| crystal | symmetry | system | theory | remark | electron band mass [mₑ] |
|---|---|---|---|---|---|
| KCsClI | P4/mmm | at a pressure of 2 GPa | WC | - | 0.39 |
| ZrSi2N4 | P21/m | - | GFN1-xTB (tight binding) | doubtful | 5.22 |
| olivine LiMnAsO4 | - | ε = +1% along [001], all other strain components zero | PBE | not the ground state | 0.42 |
| ordered Na0.75Li0.25S | P-3m1 | - | vdW-DF-cx | - | 0.66 |
| ordered PbS0.5Se0.5 | P-4m2 | - | PBE | - | 0.44 |
| CsCl-type CsAu | - | ε = +2.4% along [001], all other strain components zero | PBE | doubtful | 0.28 |
| MgZnSi2As4 | I-4 | -1.2% uniaxial strain along [110] | r2SCAN | doubtful | 0.31 |
| ordered AlAs0.5Sb0.5 | R3m | - | PBE | - | 0.08 |